Calculated properties

According to r2SCAN ΔSCF on HSE06 geometries, an O atom (bonded to 2 Si at 1.65 to 1.67 Å with an angle of 145°; 3.5 Å from the defect's centre; 1.2 Å into the amorphous SiO2 from the Si/SiO2 interface at the channel's lower face) at a Si dangling bond (backed by three Si) (charge +1; 0.8 Å into the Si from the Si/SiO2 interface at the channel's lower face) in a stack of HfO2 on Si(001) with a nitrided SiO2 interfacial layer (remark: atoms' shifts narrowly missed their lab check; one small model of the interface) has an O 1s core-level shift (CLS) referenced to the mean binding energy within the a-SiO2 on the channel's upper side in the absence of the defect of -0.33 eV. At the PBEsol ΔSCF on r2SCAN+rVV10 geometries level, an O atom (in BClHO; bonded to H and B; accepting an H bond from O, donating an H bond to O) of the adsorbed product of the step O-BCl2* + H2O → O-BCl(OH)* + HCl (earlier: BCl3 binds at O-H and loses Cl as HCl) on (101) surface of α-cristobalite SiO2 with a single-silanol density of 4.9 nm⁻² (adsorbed at a surface density of 0.61 × 10¹⁴ per cm²) (remark: not checked against measurements; the product may have lower forms) shows an O 1s binding energy shift relative to O bonded to 2 H in gas-phase H2O of -1.15 eV. According to HSE06 ΔSCF on r2SCAN geometries, the O atom (of those within 4 Å) whose 1s level changes most at an O vacancy holding one H (charge -1; with two electrons trapped on metals) in low-density a-InGaZnO4 model with ρ = 5.24 g·cm⁻³ (remark: not checked against measurements; a learned potential made the glass; without the cell's charged background, about 0.2 eV higher per unit of positive charge; some sites may ionize in a larger cell; some sites include a lasting rearrangement of the glass; most sites are probably less stable than at charge +1) has an average O 1s binding energy shift of the 4 O atoms coordinated by 1 In, 1 Ga and 1 Zn, with respect to the O average in the defect-free film of -0.37 eV. According to HSE06 ΔSCF on r2SCAN geometries, an O atom (neighbours Ga at 1.87 Å (which has 4 O), Ga at 1.93 Å (4 O), Ga at 2.01 Å (4 O); 1.69 Å from the defect) at an O vacancy (charge +2; the missing O was bonded to 3 Ga; nearest metals Ga at 1.7 Å, Ga at 2.1 Å, Ga at 2.2 Å, Ga at 2.4 Å and Ga at 3.2 Å) in amorphous In-Ga oxide (In:Ga = 1:5) (remark: not checked against measurements; a learned potential made the glass; without the cell's charged background, about 0.2 eV higher per unit of positive charge) has an O 1s core-level shift (CLS) from the mean O binding energy in the pristine film of 1.01 eV. At the r2SCAN ΔSCF level, an O atom (neighbours Ga at 1.84 Å (which has 4 O), In at 2.19 Å (6 O), In at 2.28 Å (6 O), Zn at 2.35 Å (5 O); 2.68 Å from the defect) at an O vacancy (charge +2; the missing O was bonded to 2 In and 1 Zn; nearest metals Zn at 2.2 Å, In at 2.3 Å, In at 2.7 Å, Zn at 3.2 Å and In at 3.3 Å) in amorphous In-Ga-Zn oxide (In:Ga:Zn = 5:1:3) (remark: not checked against measurements; a learned potential made the glass; without the cell's charged background, about 0.2 eV higher per unit of positive charge) shows an O 1s core-level shift (CLS) from the mean O binding energy in the pristine film of 0.40 eV. According to r2SCAN ΔSCF on r2SCAN+rVV10 geometries, an O atom (bonded to C and Si) of intact adsorbed Si(OEt)4 on clean (110) surface of molybdenum (adsorbed at a surface density of 0.89 × 10¹⁴ per cm²) (remark: not checked against measurements; partly dissociated, with a bond stretched by over 18%; the hole is probably overscreened in this small cell) has a core-level O 1s binding-energy shift (relative to O bonded to C and Si in gaseous Si(OEt)4, after adding the adsorbate-free surface's work function) of -0.70 eV and a final-state (screening) part of the O 1s shift (relative to O bonded to C and Si in gaseous Si(OEt)4, after adding the adsorbate-free surface's work function) of -1.92 eV. At the HSE06 ΔSCF level, an O atom (bonded to 4 Hf at 2.03 to 2.32 Å; 2.5 Å from the defect's centre; 3.3 Å into the amorphous HfO2 from the interface) at an O vacancy (charge 0; 4.4 Å into the amorphous HfO2 from the interface) in a stack of amorphous HfO2/amorphous In3GaZn2O8 heterostructure (remark: atoms' shifts narrowly missed their lab check; one small model of the interface) shows an O 1s binding energy shift with respect to the same atom without the defect of 0.03 eV. According to r2SCAN ΔSCF, an O atom (bonded to 1 B at 1.38 Å and 2 Hf at 2.15 to 2.26 Å; bonded to the added B; 3.5 Å into the amorphous HfO2 from the electrode's outer plane) at interstitial B (2.4 Å into the amorphous HfO2 from the electrode's outer plane) in a stack of amorphous HfO2 between TiN(001) electrodes with 5.2 more O per nm² (remark: atoms' shifts narrowly missed their lab check; one small model of the interface; the stack has a lower, rebuilt form; includes a wider rearrangement of the stack) has an O 1s binding energy shift with respect to the same atom without the defect of 1.40 eV. According to r2SCAN ΔSCF, an O atom (neighbours In at 2.19 Å (which has 5 O), In at 2.20 Å (5 O), In at 2.27 Å (5 O), In at 2.35 Å (5 O); 2.73 Å from the defect) at an O vacancy holding one H (charge +1; as H on metal; the missing O was bonded to 1 In, 1 Ga and 1 Zn; nearest metals Ga at 2.0 Å, Zn at 2.0 Å, In at 2.2 Å, In at 3.2 Å and In at 3.3 Å) in amorphous multicomponent oxide with In, Ga and Zn cations in a mole ratio of 4:2:3 (remark: not checked against measurements; a learned potential made the glass; includes a lasting rearrangement of the glass; without the cell's charged background, about 0.2 eV higher per unit of positive charge) has an O 1s core-level shift (CLS) from the mean O binding energy in the pristine film of 0.26 eV. At the PBEsol ΔSCF on r2SCAN geometries level, the oxygen-oxygen pair (O_i–O_i) in bixbyite In2O3 (charge -2, atom: O with 4 In at 2.13 to 2.16 Å and 6 O at 2.55 to 2.64 Å, part of the defect) (remark: such values missed their lab check) shows an O 1s core-level shift relative to the perfect crystal of -1.82 eV. At the HSE06 ΔSCF level, an O atom (bonded to 2 Si at 1.57 to 1.74 Å with an angle of 154°; 3.5 Å from the defect's centre; 4.7 Å into the amorphous SiO2 from the interface) at an O dangling bond (backed by one Si) (charge -1; 3.1 Å into the amorphous SiO2 from the interface) in a stack of model 4 of the SiO2/Si(001) interface (remark: atoms' shifts narrowly missed their lab check; one small model of the interface) shows a core-level shift (CLS) of O 1s from its mean binding energy inside the pristine (defect-free) amorphous SiO2 of -2.48 eV. According to PBEsol ΔSCF on r2SCAN+rVV10 geometries, an O atom (bonded to C, and to Al of the surface) of intact adsorbed benzaldehyde on non-crystalline Al2O3 carrying 7.2 OH per nm² of surface (adsorbed at a surface density of 0.90 × 10¹⁴ per cm²) (remark: not checked against measurements; one small patch, and a learned potential made the glass; the surface is metastable, as it has a lower form; less sure, as electrons probably drifted into a level that the hole pulls down) has a core-level O 1s binding-energy shift (relative to O bonded to C in gaseous benzaldehyde) of 0.43 eV. At the HSE06 ΔSCF level, an O atom (bonded to 1 Si at 1.59 Å and 1 Ga at 1.82 Å with an angle of 157°; 1.0 Å into the β-Ga2O3 from the interface) in a stack of amorphous SiO2 film on a β-Ga2O3(010) substrate (remark: atoms' shifts narrowly missed their lab check; one small model of the interface) shows an O 1s CLS vs. the average BE in the β-Ga2O3 interior of -0.87 eV. At the r2SCAN ΔSCF on r2SCAN+rVV10 geometries level, an O atom (in ClMoO2; bonded to Mo, and to Hf of the surface; O-Mo 1.72 Å, O-surface Hf 2.29 Å) of the adsorbed product of the step MoO2Cl2 → MoO2Cl* + Cl* on HfO2(-111) (monoclinic, clean surface) (adsorbed at a surface density of 0.76 × 10¹⁴ per cm²) (remark: not checked against measurements; the product may have lower forms) shows an O 1s BE shift (reference: O attached to Mo in MoO2Cl2 vapor) of -1.43 eV, an initial-state contribution to the O 1s core-level shift relative to O bonded to Mo in gas-phase MoO2Cl2 of 0.05 eV and a screening contribution to the O 1s binding energy shift with respect to O bound to Mo in gaseous MoO2Cl2 of -1.48 eV. According to r2SCAN ΔSCF on r2SCAN+rVV10 geometries, an O atom (in OH; bonded to H, and to Si of the surface; donating an H bond to O) of reacted O3 (split into OH (with H from the slab, on Si) and HO2 (with H from the slab, on Si)) on H/4H-SiC(0001) (1 ML, atop Si) (adsorbed at a surface density of 1.02 × 10¹⁴ per cm²) (remark: not checked against measurements; other products may be lower) has a ΔBE(O 1s) vs. O bonded to O in O3(g) of -4.80 eV, an O 1s core-level shift in the initial-state approximation (referenced to O bonded to O in gas-phase O3) of -3.01 eV and a screening contribution to the O 1s binding energy shift vs. O bonded to O in gaseous O3 of -1.79 eV. At the PBEsol ΔSCF on r2SCAN+rVV10 geometries level, an O atom (bonded to N, and to Si of the surface) of intact adsorbed NO on pristine NiSi(010) in the Pnma setting with b as the smallest lattice parameter (adsorbed at a surface density of 0.89 × 10¹⁴ per cm²) (remark: not checked against measurements; the thin slab distorts; the surface is metastable, as it has a lower form; at best metastable, as a reacted form is lower) shows a ΔBE(O 1s) vs. O bonded to 2 H in gas-phase H2O, after adding the work function Φ of the adsorbate-free surface of -3.91 eV. At the r2SCAN ΔSCF level, an O atom (bonded to 4 Al at 1.89 to 2.03 Å; 3.9 Å into the amorphous Al2O3 from the electrode's outer plane) in a stack of amorphous Al2O3 layer between (001)-oriented TiN electrodes (remark: atoms' shifts narrowly missed their lab check; one small model of the interface; the stack has a lower, rebuilt form; the shift's zero is unsure by a few tenths of an eV) shows an EB − ⟨EB⟩ for O 1s (average taken in amorphous Al2O3, 3–5.5 Å from the metal) of 0.12 eV. At the PBEsol ΔSCF on HSE06 geometries level, an O atom (bonded to 1 Si at 1.61 Å and 1 Ti at 1.88 Å with an angle of 140°; bonded to the added Ti; 0.2 Å into the amorphous SiO2 from the interface) at Ti on Hf's site (charge -1; spin moment 1 μB; at the interface) in a stack of amorphous HfO2/amorphous SiO2 heterostructure (remark: atoms' shifts narrowly missed their lab check; one small model of the interface; the mean of any spin-split line; includes a wider rearrangement of the stack) shows an O 1s binding energy shift with respect to the same atom without the defect of -0.41 eV. According to HSE06 ΔSCF on r2SCAN geometries, an O atom (of a hydroxyl; neighbours In at 2.20 Å (which has 6 O), Zn at 2.23 Å (4 O), In at 2.33 Å (6 O); H at 0.974 Å; 0.97 Å from the defect) at interstitial H (charge +1; as a hydroxyl; nearest metals In at 2.6 Å, Zn at 2.6 Å, In at 2.7 Å, In at 2.8 Å and Ga at 3.2 Å) in amorphous multicomponent oxide with In, Ga and Zn cations in a mole ratio of 4:1:1 (remark: a learned potential made the glass; without the cell's charged background, about 0.2 eV higher per unit of positive charge) has an O 1s core-level shift (CLS) from the mean O binding energy in the pristine film of 2.11 eV. At the r2SCAN ΔSCF level, an O atom (of a hydroxyl; neighbours In at 2.17 Å (which has 5 O), In at 2.29 Å (6 O), In at 2.37 Å (6 O); H at 0.986 Å; 0.99 Å from the defect) at interstitial H (charge +1; as a hydroxyl; nearest metals In at 2.5 Å, Ga at 2.7 Å, In at 2.7 Å, In at 2.8 Å and In at 3.1 Å) in amorphous In-Ga-Zn oxide (In:Ga:Zn = 2:1:1) (remark: a learned potential made the glass; without the cell's charged background, about 0.2 eV higher per unit of positive charge) shows an O 1s core-level shift (CLS) from the mean O binding energy in the pristine film of 1.71 eV.